Crystal & System & Theory & Remark & Base-10 logarithm of the TiN(100)-to-SiO₂ uptake rate ratio at 250 °C & Base-10 logarithm of the TiN(100)-to-SiO₂ uptake rate ratio at 350 °C \\
\hline
bare TiN(100) versus amorphous SiO2 with 4.1 OH per nm² & initial uptake of dicarbonyl(cyclopentadienyl)(ethyl)ruthenium with no inhibitor, precursor at 10 Pa & transition-state theory on optB88-vdW//r2SCAN+rVV10 (no better than guessing on published processes) & r2SCAN+rVV10 missed its lab check on sticking probabilities; first steps on ideal surfaces, not a film's selectivity; one patch of a glass that a learned potential made; the slab has a lower form; this approach missed its lab check on selectivity; uptake on SiO2 is rough; uptake on TiN(100) may be too high & 1.8 & 1.5 \\